Relaxed structures from a DFT study of these cases:
- an O vacancy with added NH near the interface of orthorhombic HfO2(100) on amorphous SiO2
- an O vacancy near the interface of orthorhombic HfO2(100) on amorphous SiO2

They can include metastable forms and reference structures, such as a clean host or a free molecule. Learned potentials proposed many of the starting structures, and made any amorphous part.

A periodic cell (HHf50NO173Si37, charge +4), relaxed in r2SCAN:
262
Lattice="11.2608 0 0 0.0512 11.2991 0 0 0 25.829" pbc="T T T"
O 9.62 7.991 0.002
O 11.144 10.252 0.036
O 6.693 1.095 0.127
O 2.834 6.035 0.146
O 4.898 7.68 0.214
O 9.255 1.91 0.299
O 0.303 6.763 0.324
O 7.21 8.85 0.283
O 4.827 4.14 0.438
O 2.439 10.941 0.384
Hf 2.406 1.85 0.926
Hf 9.063 4.113 0.925
Hf 1.061 4.954 0.901
Hf 3.535 9.313 1.073
Hf 4.6 5.899 1.237
Hf 11.244 8.588 1.158
Hf 6.797 10.707 1.226
Hf 5.879 2.791 1.334
Hf 10.423 0.619 1.413
Hf 8.184 7.389 1.393
O 4.223 1.589 1.786
O 10.857 3.696 1.836
O 8.748 10.696 1.757
O 6.529 6.185 1.873
O 1.84 8.431 1.901
O 7.674 3.328 2.414
O 2.025 3.405 2.432
O 5.34 10.067 2.413
O 0.948 1.098 2.451
O 9.896 7.907 2.544
O 8.852 5.593 2.578
O 6.479 1.024 2.712
O 3.257 5.582 2.662
O 4.151 7.906 2.657
O 11.004 10.193 2.672
O 0.733 6.107 2.956
O 7.487 8.597 3.035
O 3.027 10.673 3.031
O 9.772 1.618 3.122
O 5.305 3.945 3.069
Hf 4.607 0.518 3.575
Hf 0.27 2.843 3.577
Hf 7.022 5.095 3.608
Hf 2.409 7.297 3.578
Hf 9.235 9.664 3.674
Hf 5.631 8.561 3.948
Hf 7.927 1.818 3.98
Hf 3.427 4.055 3.977
Hf 10.267 6.282 3.978
Hf 1.268 10.84 3.952
O 3.478 1.95 4.471
O 10.305 4.22 4.522
O 5.801 6.494 4.498
O 1.268 8.747 4.527
O 8.066 11.056 4.535
O 0.517 1.288 5.025
O 9.538 8.078 5.045
O 5.047 10.324 5.04
O 7.284 3.562 5.055
O 2.744 5.807 5.111
O 1.669 3.542 5.214
O 8.427 5.812 5.205
O 10.667 10.34 5.246
O 6.14 1.307 5.292
O 3.929 8.055 5.281
O 4.65 4.246 5.738
O 0.164 6.507 5.743
O 6.914 8.793 5.725
O 2.449 11.033 5.744
O 9.124 2.019 5.768
Hf 2.308 1.793 6.227
Hf 9.085 4.075 6.238
Hf 4.566 6.312 6.231
Hf 0.076 8.597 6.218
Hf 6.828 10.861 6.228
Hf 8.099 7.394 6.539
Hf 10.333 0.628 6.552
Hf 5.867 2.883 6.603
Hf 1.368 5.113 6.606
Hf 3.65 9.642 6.597
O 6.395 6.224 7.14
O 4.125 1.746 7.204
O 10.901 3.962 7.179
O 1.892 8.552 7.198
O 8.637 10.786 7.169
O 0.835 1.131 7.591
O 9.857 7.94 7.639
O 7.626 3.441 7.708
O 3.149 5.643 7.686
O 5.423 10.205 7.698
O 8.774 5.662 7.827
O 11.003 10.158 7.806
O 6.525 1.162 7.916
O 2.009 3.371 7.905
O 4.255 7.956 7.904
O 9.756 1.732 8.432
O 5.275 3.95 8.435
O 0.77 6.255 8.365
O 7.511 8.494 8.385
O 3.09 10.797 8.383
Hf 2.475 7.391 8.838
Hf 9.184 9.708 8.81
Hf 4.744 0.666 8.868
Hf 0.195 2.874 8.873
Hf 6.936 5.216 8.866
Hf 10.165 6.415 9.138
Hf 1.223 10.813 9.069
Hf 7.912 1.927 9.267
Hf 3.454 4.049 9.262
Hf 5.709 8.639 9.256
O 5.678 6.589 9.743
O 1.302 8.746 9.819
O 10.412 4.392 9.89
O 8.206 11.189 9.939
O 3.576 1.964 9.981
O 0.634 1.233 10.115
O 2.735 5.8 10.241
O 9.581 8.151 10.245
O 5.043 10.445 10.34
O 10.664 10.361 10.328
O 7.301 3.7 10.379
O 8.405 5.947 10.372
O 1.633 3.503 10.543
O 6.195 1.443 10.568
O 3.881 8.166 10.646
O 6.931 8.931 11.009
O 2.272 10.893 10.999
O 9.146 2.191 11.111
O 4.614 4.293 11.091
O 0.096 6.631 11.079
Hf 2.216 1.598 11.434
Hf 11.263 8.694 11.381
Hf 9.026 4.252 11.458
Hf 4.462 6.342 11.492
Hf 10.041 0.473 11.641
Hf 6.867 10.958 11.622
Hf 1.185 5.148 11.657
Hf 8.125 7.486 11.834
Hf 3.746 9.834 11.844
Hf 5.97 3.023 12.018
O 6.387 6.213 12.181
O 10.868 3.949 12.486
O 0.359 1.431 12.635
O 8.562 11.032 12.583
O 2.675 6.065 12.742
N 1.956 8.886 12.747
O 9.778 8.176 12.833
O 3.511 0.691 12.861
O 11.008 10.233 12.939
O 8.835 5.731 12.956
O 6.149 1.221 13.052
O 5.302 10.267 13.125
O 1.959 3.268 13.185
O 7.571 3.691 13.177
Si 0.341 2.839 13.391
O 4.602 7.394 13.382
O 4.556 3.231 13.485
O 7.27 8.083 13.599
Si 6.126 6.987 13.674
Si 4.89 0.468 13.759
O 2.394 9.329 13.866
O 0.732 5.739 13.975
Si 10.169 9.261 13.981
Si 7.937 5.01 14.142
Si 3.229 3.396 14.326
Si 2.312 6.059 14.35
H 11.271 5.566 14.593
O 6.572 5.761 14.662
O 0.111 8.508 14.812
O 11.067 2.776 14.852
O 3.069 4.841 15.028
O 9.086 9.644 15.092
Si 1.581 8.665 15.35
O 4.764 0.648 15.364
O 2.84 2.272 15.409
O 8.902 4.94 15.429
O 2.413 7.307 15.356
O 0.36 0.358 15.92
Si 11.026 1.841 16.18
Si 4.085 1.793 16.359
O 9.41 7.383 16.419
O 9.469 1.646 16.523
O 4.989 3.148 16.473
Si 9.084 8.975 16.604
O 1.708 9.575 16.633
Si 9.383 5.798 16.751
O 10.826 5.129 17.097
Si 0.471 10.564 17.137
O 7.436 3.116 17.216
O 0.565 2.703 17.277
O 10.361 9.712 17.319
O 7.672 9.196 17.375
Si 5.978 3.602 17.694
O 3.646 1.357 17.847
Si 8.635 2.22 17.791
Si 11.055 3.857 18.125
O 6.013 5.172 18.108
O 8.539 5.55 18.064
O 0.78 0.076 18.467
O 8.029 0.977 18.598
O 9.677 3.147 18.63
Si 6.987 8.94 18.866
O 5.525 2.74 18.975
Si 7.25 5.825 18.979
O 7.256 7.402 19.22
O 5.38 9.074 19.152
Si 4.225 1.849 19.323
O 0.687 4.305 19.353
O 1.253 6.898 19.654
Si 8.378 0.12 19.925
O 7.725 9.973 19.858
O 0.527 9.368 19.958
Si 0.291 10.947 19.951
O 10.005 11.257 20.04
O 4.703 0.555 20.129
O 3.256 2.682 20.336
O 7.424 5.093 20.396
Si 1.159 5.443 20.368
O 3.032 8.747 20.411
Si 1.501 8.241 20.535
Si 4.638 8.799 20.594
O 2.631 5.133 20.918
O 0.986 0.449 21.109
O 7.921 0.964 21.192
O 5.073 4.341 21.154
O 5.158 7.439 21.309
Si 3.557 3.918 21.386
O 0.156 5.525 21.638
Si 4.684 0.194 21.716
Si 6.556 4.636 21.68
O 5.045 9.92 21.697
O 0.985 7.973 22.053
O 7.214 3.3 22.276
O 3.256 0.466 22.361
Si 7.219 1.703 22.403
Si 1.683 0.67 22.532
O 5.733 1.089 22.554
O 6.444 5.779 22.825
Si 0.394 6.643 22.788
Si 5.43 7.04 22.857
O 3.373 3.686 22.989
O 1.381 2.142 23.14
O 4.041 6.737 23.625
O 10.298 6.772 23.649
O 1.228 10.886 23.642
O 8.096 1.412 23.745
O 6.151 8.232 23.719
O 1.557 6.245 23.829
Si 2.514 2.862 24.082
Si 2.77 6.978 24.618
O 3.333 1.769 24.943
Si 7.898 1.93 25.229
Si 10.109 6.439 25.228
O 2.585 8.495 25.169
Si 5.848 8.698 25.21
Si 1.135 11.081 25.22
O 1.869 3.585 25.454
O 10.612 4.78 25.478
O 7.4 3.428 25.608
O 5.178 10.123 25.614
O 0.585 1.252 25.755
O 8.576 5.893 25.806

A periodic cell (HHf50NO173Si37, charge +4), relaxed in r2SCAN:
262
Lattice="11.2608 0 0 0.0512 11.2991 0 0 0 25.829" pbc="T T T"
O 9.614 7.99 0.013
O 6.686 1.097 0.135
O 2.835 6.036 0.144
O 11.132 10.254 0.051
O 4.905 7.681 0.235
O 9.249 1.9 0.295
O 0.301 6.763 0.324
O 7.212 8.854 0.307
O 4.83 4.136 0.437
O 2.424 10.932 0.401
Hf 2.411 1.843 0.924
Hf 9.062 4.109 0.917
Hf 1.065 4.947 0.878
Hf 3.526 9.304 1.061
Hf 4.594 5.891 1.234
Hf 11.235 8.585 1.164
Hf 6.79 10.711 1.236
Hf 5.88 2.789 1.335
Hf 10.419 0.618 1.419
Hf 8.182 7.388 1.402
O 4.224 1.593 1.802
O 10.856 3.698 1.833
O 8.742 10.697 1.774
O 6.523 6.187 1.881
O 1.833 8.43 1.905
O 7.672 3.332 2.414
O 2.023 3.41 2.433
O 5.342 10.073 2.431
O 0.941 1.101 2.464
O 8.848 5.594 2.586
O 9.891 7.911 2.556
O 6.48 1.03 2.722
O 3.255 5.589 2.663
O 4.141 7.92 2.682
O 11.001 10.193 2.685
O 0.728 6.114 2.967
O 9.768 1.625 3.128
O 5.302 3.951 3.073
O 7.484 8.59 3.056
O 3.023 10.684 3.053
Hf 4.604 0.522 3.584
Hf 0.269 2.849 3.57
Hf 7.017 5.102 3.607
Hf 2.395 7.3 3.578
Hf 9.228 9.67 3.68
Hf 7.925 1.825 3.981
Hf 3.423 4.06 3.971
Hf 10.261 6.289 3.979
Hf 5.625 8.567 3.962
Hf 1.264 10.846 3.961
O 3.472 1.956 4.479
O 10.301 4.226 4.521
O 5.801 6.497 4.513
O 1.271 8.755 4.544
O 8.063 11.063 4.544
O 0.515 1.298 5.038
O 7.283 3.57 5.06
O 2.744 5.814 5.113
O 9.537 8.087 5.059
O 5.043 10.331 5.056
O 1.665 3.553 5.213
O 8.426 5.822 5.221
O 6.14 1.315 5.302
O 3.947 8.057 5.331
O 10.663 10.35 5.261
O 4.648 4.253 5.738
O 0.159 6.519 5.747
O 6.918 8.805 5.744
O 9.123 2.026 5.774
O 2.446 11.041 5.765
Hf 2.297 1.804 6.224
Hf 9.092 4.08 6.233
Hf 4.574 6.302 6.241
Hf 0.064 8.61 6.224
Hf 6.836 10.868 6.234
Hf 10.334 0.642 6.566
Hf 5.872 2.896 6.601
Hf 1.362 5.126 6.594
Hf 8.1 7.405 6.554
Hf 3.648 9.653 6.614
O 4.119 1.771 7.198
O 10.902 3.966 7.167
O 6.397 6.24 7.164
O 1.886 8.557 7.206
O 8.644 10.799 7.18
O 0.835 1.152 7.616
O 7.637 3.447 7.716
O 3.133 5.661 7.692
O 9.853 7.952 7.66
O 5.418 10.226 7.704
O 8.776 5.68 7.848
O 11.013 10.169 7.831
O 6.52 1.19 7.929
O 1.993 3.389 7.91
O 4.244 7.98 7.992
O 9.758 1.737 8.44
O 5.271 3.984 8.425
O 0.752 6.272 8.365
O 7.513 8.531 8.409
O 3.083 10.814 8.405
Hf 2.422 7.414 8.832
Hf 9.189 9.723 8.831
Hf 4.737 0.702 8.852
Hf 0.178 2.922 8.893
Hf 6.986 5.189 8.858
Hf 1.209 10.879 9.09
Hf 3.425 4.052 9.243
Hf 10.16 6.432 9.178
Hf 7.925 1.922 9.285
Hf 5.722 8.697 9.271
O 10.315 4.389 9.823
O 5.808 6.626 9.769
O 3.555 1.992 9.946
O 1.347 8.796 9.878
O 8.139 11.172 9.915
O 0.603 1.306 10.154
O 2.79 5.846 10.261
O 9.582 8.163 10.273
O 5.081 10.497 10.318
O 7.333 3.702 10.4
O 10.663 10.395 10.363
O 8.372 5.979 10.454
O 6.206 1.467 10.614
O 1.647 3.602 10.603
O 3.986 8.206 10.761
O 4.685 4.257 11.042
O 2.232 10.995 10.999
O 9.181 2.183 11.12
O 0.155 6.636 11.051
O 6.921 8.934 11.103
Hf 4.56 6.266 11.309
Hf 2.216 1.715 11.44
Hf 11.243 8.688 11.396
Hf 9.081 4.254 11.462
Hf 6.903 10.972 11.643
Hf 10.139 0.522 11.703
Hf 3.726 9.955 11.759
Hf 1.35 5.33 11.887
Hf 8.051 7.484 11.962
Hf 6.033 2.998 12.065
O 10.929 4.023 12.477
O 6.154 6.308 12.498
O 8.608 11.067 12.572
O 0.427 1.513 12.691
O 3.524 0.746 12.835
O 9.726 8.22 12.844
N 1.98 8.966 12.824
O 3.089 6.306 12.855
O 8.817 5.727 12.978
O 11.04 10.234 12.977
O 6.16 1.183 13.1
O 5.23 10.242 13.125
O 2.023 3.389 13.216
O 7.694 3.615 13.207
Si 0.404 2.949 13.421
O 4.604 3.262 13.478
O 0.858 5.963 13.719
Si 4.862 0.455 13.772
O 7.271 8.011 13.811
O 2.372 9.29 13.973
Si 10.165 9.274 14.008
H 11.248 5.85 14.114
Si 6.215 6.862 14.082
Si 8.118 4.889 14.213
Si 3.294 3.487 14.354
Si 3.296 6.407 14.512
O 4.731 7.178 14.601
O 0.067 8.476 14.836
O 11.134 2.834 14.874
O 6.791 5.564 14.859
O 3.271 4.916 15.073
O 9.065 9.658 15.099
O 4.7 0.623 15.371
O 2.866 2.354 15.413
O 9.171 4.879 15.427
O 2.399 7.302 15.516
Si 1.507 8.594 15.454
O 0.373 0.383 15.934
Si 11.085 1.89 16.192
Si 4.07 1.796 16.372
O 9.419 7.377 16.437
O 9.524 1.716 16.517
O 5.053 3.087 16.495
Si 9.046 8.964 16.604
O 1.598 9.556 16.705
Si 9.484 5.788 16.778
Si 0.391 10.595 17.162
O 0.627 2.739 17.294
O 7.479 3.057 17.306
O 10.907 5.198 17.274
O 7.616 9.159 17.344
O 10.277 9.749 17.338
Si 6.01 3.529 17.745
Si 8.726 2.205 17.84
O 3.597 1.372 17.855
O 8.508 5.501 17.99
Si 11.133 3.86 18.198
O 6.005 5.1 18.153
O 0.613 0.156 18.486
O 8.227 0.895 18.614
O 9.75 3.142 18.684
Si 6.971 8.897 18.85
O 5.539 2.647 19.005
Si 7.267 5.782 18.964
O 7.265 7.361 19.188
O 5.373 9.025 19.161
Si 4.195 1.816 19.342
O 0.782 4.233 19.441
O 1.307 6.857 19.676
O 0.656 9.363 19.845
O 7.716 9.928 19.837
Si 8.42 0.042 19.971
Si 0.294 10.915 19.986
O 4.61 0.489 20.127
O 10.008 11.074 20.28
O 3.275 2.679 20.372
O 7.474 5.081 20.395
Si 1.214 5.417 20.419
Si 1.534 8.219 20.529
O 3.074 8.698 20.496
Si 4.679 8.767 20.629
O 2.68 5.138 20.999
O 1.044 0.422 21.104
O 7.88 0.932 21.172
O 5.121 4.322 21.157
O 5.221 7.413 21.335
Si 3.607 3.907 21.422
Si 4.679 0.161 21.721
Si 6.604 4.624 21.681
O 0.178 5.524 21.661
O 5.115 9.902 21.707
O 0.918 8.008 22.021
O 7.264 3.285 22.271
O 3.269 0.379 22.42
Si 7.212 1.689 22.391
Si 1.702 0.645 22.546
O 5.708 1.119 22.518
O 6.486 5.752 22.843
Si 0.384 6.671 22.787
Si 5.469 7.012 22.884
O 3.442 3.659 23.024
O 1.427 2.132 23.128
O 4.074 6.718 23.647
O 8.071 1.378 23.744
O 10.291 6.78 23.655
O 6.183 8.207 23.748
O 1.196 10.886 23.655
O 1.567 6.301 23.815
Si 2.55 2.841 24.093
Si 2.79 6.988 24.621
O 3.338 1.741 24.965
Si 7.891 1.92 25.223
Si 10.106 6.441 25.233
O 2.616 8.508 25.165
Si 5.856 8.694 25.227
Si 1.124 11.081 25.232
O 1.88 3.578 25.449
O 10.609 4.779 25.471
O 7.403 3.422 25.6
O 5.184 10.121 25.622
O 0.58 1.254 25.767
O 8.573 5.893 25.815

A periodic cell (HHf50NO173Si37, charge +4), relaxed in r2SCAN:
262
Lattice="11.2608 0 0 0.0512 11.2991 0 0 0 25.829" pbc="T T T"
O 11.164 10.241 0.033
O 6.695 1.112 0.131
O 2.868 6.012 0.117
O 4.92 7.67 0.24
O 9.258 1.954 0.337
O 0.35 6.782 0.332
O 7.239 8.861 0.267
O 2.467 10.949 0.338
O 4.841 4.193 0.406
Hf 2.361 1.855 0.984
Hf 9.058 4.126 0.976
Hf 1.093 4.99 1.031
Hf 3.586 9.364 1.145
Hf 11.26 8.606 1.194
Hf 6.8 10.72 1.229
Hf 5.861 2.817 1.333
Hf 4.617 5.911 1.309
Hf 10.41 0.628 1.425
Hf 8.187 7.399 1.403
O 8.745 10.721 1.739
O 4.199 1.625 1.783
O 10.861 3.721 1.863
O 6.555 6.2 1.866
O 1.873 8.449 1.867
O 7.642 3.346 2.423
O 5.316 10.076 2.396
O 0.932 1.103 2.452
O 1.998 3.395 2.452
O 9.881 7.926 2.541
O 3.131 5.582 2.604
O 8.847 5.607 2.587
O 6.446 1.049 2.701
O 4.152 7.886 2.671
O 10.993 10.206 2.668
O 5.255 4.057 3.009
O 0.695 6.147 2.951
O 7.47 8.627 3.007
O 3.011 10.683 2.994
O 9.756 1.634 3.119
Hf 4.598 0.546 3.604
Hf 0.235 2.854 3.629
Hf 7.018 5.119 3.644
Hf 2.407 7.316 3.623
Hf 9.222 9.685 3.697
Hf 7.904 1.83 4.001
Hf 3.398 4.083 4.002
Hf 10.243 6.31 4.02
Hf 5.631 8.575 3.976
Hf 1.251 10.854 3.977
O 3.461 1.982 4.458
O 10.288 4.241 4.53
O 5.79 6.518 4.49
O 1.238 8.766 4.496
O 8.025 11.072 4.509
O 0.497 1.302 5.029
O 7.249 3.575 5.047
O 9.508 8.098 5.036
O 5.018 10.34 5.026
O 2.723 5.823 5.096
O 1.65 3.56 5.233
O 8.415 5.822 5.211
O 10.656 10.364 5.233
O 6.103 1.326 5.273
O 3.909 8.067 5.272
O 4.623 4.268 5.721
O 0.153 6.53 5.745
O 6.891 8.82 5.703
O 2.439 11.056 5.725
O 9.106 2.037 5.755
Hf 0.051 8.625 6.249
Hf 6.785 10.895 6.249
Hf 2.29 1.815 6.27
Hf 9.057 4.081 6.271
Hf 4.528 6.334 6.278
Hf 10.321 0.654 6.583
Hf 5.819 2.898 6.638
Hf 8.048 7.416 6.559
Hf 3.617 9.652 6.622
Hf 1.337 5.131 6.654
O 6.37 6.222 7.121
O 8.618 10.813 7.118
O 4.092 1.758 7.21
O 10.871 3.989 7.195
O 1.881 8.541 7.157
O 0.823 1.155 7.601
O 9.82 7.952 7.607
O 7.593 3.454 7.698
O 3.108 5.671 7.689
O 5.39 10.22 7.685
O 8.729 5.682 7.826
O 10.976 10.188 7.782
O 6.481 1.185 7.897
O 1.966 3.397 7.937
O 4.224 7.969 7.897
O 7.462 8.523 8.347
O 9.737 1.757 8.428
O 5.231 3.967 8.421
O 0.736 6.265 8.391
O 3.058 10.797 8.38
Hf 9.117 9.752 8.791
Hf 4.727 0.65 8.936
Hf 0.18 2.9 8.948
Hf 6.888 5.22 8.902
Hf 2.452 7.412 8.893
Hf 10.115 6.41 9.107
Hf 1.204 10.829 9.099
Hf 7.88 1.942 9.278
Hf 3.414 4.017 9.344
Hf 5.657 8.686 9.289
O 5.653 6.618 9.707
O 1.146 8.762 9.678
O 8.054 11.188 9.826
O 10.356 4.423 9.872
O 3.522 1.928 10.001
O 0.629 1.247 10.137
O 9.566 8.167 10.192
O 2.727 5.796 10.267
O 10.545 10.496 10.257
O 7.302 3.721 10.373
O 8.397 5.972 10.381
O 5.022 10.439 10.351
O 6.146 1.478 10.552
O 1.648 3.494 10.633
O 3.764 8.188 10.607
O 4.652 4.289 11.047
O 6.936 8.923 10.974
O 9.117 2.209 11.103
O 2.168 10.771 11.084
O 0.056 6.59 11.253
Hf 11.165 8.838 11.3
Hf 2.191 1.511 11.515
Hf 9.03 4.274 11.493
Hf 4.435 6.375 11.457
Hf 6.804 10.965 11.594
Hf 10.046 0.531 11.693
Hf 8.147 7.517 11.827
Hf 1.362 5.122 11.931
Hf 5.933 3.035 12.045
N 1.145 7.307 12.052
Hf 3.642 9.686 12.135
O 6.36 6.295 12.157
O 10.852 3.931 12.499
O 8.53 11.047 12.502
O 0.342 1.455 12.682
O 9.786 8.22 12.804
O 3.551 0.662 12.86
O 3.129 5.661 12.929
O 11.016 10.255 12.885
O 6.175 1.228 13.043
O 8.78 5.785 12.971
H 0.727 7.251 12.996
O 4.623 7.716 13.133
O 5.357 10.279 13.121
O 7.491 3.769 13.178
O 1.96 3.175 13.27
Si 0.312 2.866 13.473
O 4.539 3.171 13.519
Si 6.075 7.15 13.589
O 7.273 8.192 13.57
O 2.526 9.438 13.72
Si 4.929 0.464 13.763
O 0.921 5.516 13.951
Si 10.31 9.235 13.98
Si 7.828 5.101 14.135
Si 3.232 3.33 14.414
Si 2.404 5.892 14.443
O 6.466 5.922 14.609
O 0.297 8.483 14.687
O 10.975 2.682 14.903
Si 1.872 8.733 15.019
O 9.239 9.609 15.113
O 2.582 7.285 15.198
O 3.082 4.69 15.266
O 4.854 0.593 15.376
O 2.878 2.136 15.441
O 8.725 4.931 15.451
O 0.389 0.277 15.913
Si 11.014 1.724 16.213
Si 4.14 1.706 16.373
O 9.503 7.32 16.378
O 1.899 9.528 16.429
O 5.036 3.069 16.484
O 9.474 1.494 16.63
Si 9.261 8.914 16.608
Si 9.422 5.736 16.69
O 10.814 4.985 17.031
Si 0.684 10.419 17.045
O 0.56 2.571 17.325
O 7.472 3.068 17.252
O 10.572 9.573 17.323
O 7.86 9.159 17.421
Si 6.01 3.565 17.691
O 3.72 1.288 17.877
Si 8.645 2.158 17.85
Si 11.062 3.778 18.105
O 6.067 5.148 18.067
O 8.616 5.565 18.065
O 1.1 11.168 18.418
O 7.968 0.985 18.719
O 9.687 3.102 18.672
Si 7.3 5.793 18.941
Si 7.133 8.926 18.887
O 5.533 2.764 19.009
O 7.292 7.366 19.231
O 5.526 9.124 19.188
Si 4.26 1.829 19.335
O 0.709 4.287 19.308
O 1.278 6.894 19.631
O 10.105 0.054 19.841
Si 8.512 0.089 19.947
O 7.918 9.908 19.906
Si 0.425 10.922 19.874
O 0.534 9.343 20.092
O 4.746 0.554 20.173
Si 1.183 5.426 20.311
O 3.271 2.65 20.352
O 7.439 5.054 20.362
O 3.106 8.717 20.35
Si 1.573 8.214 20.527
Si 4.712 8.803 20.576
O 2.662 5.125 20.866
O 1.101 0.435 21.063
O 5.09 4.301 21.212
O 8.14 0.832 21.311
O 5.227 7.435 21.297
Si 3.559 3.904 21.373
O 0.193 5.497 21.602
Si 4.737 0.185 21.749
Si 6.6 4.584 21.654
O 5.038 9.9 21.732
O 1.138 7.899 22.07
O 7.285 3.241 22.205
O 3.327 0.513 22.439
Si 7.332 1.648 22.405
Si 1.731 0.653 22.514
O 5.847 1.03 22.558
O 6.513 5.746 22.796
Si 0.461 6.59 22.761
Si 5.499 7.009 22.835
O 3.311 3.714 22.982
O 1.377 2.105 23.163
O 4.095 6.694 23.588
O 10.371 6.755 23.635
O 1.258 10.87 23.626
O 6.184 8.193 23.734
O 8.162 1.439 23.789
O 1.604 6.154 23.816
Si 2.473 2.894 24.084
Si 2.82 6.914 24.564
O 3.359 1.864 24.982
Si 10.158 6.436 25.211
O 2.622 8.421 25.16
Si 5.863 8.678 25.218
Si 1.137 11.081 25.204
Si 7.906 1.959 25.257
O 1.829 3.597 25.478
O 10.654 4.799 25.53
O 7.396 3.454 25.629
O 5.185 10.107 25.61
O 0.586 1.249 25.746
O 8.622 5.894 25.801
O 9.663 7.977 25.826
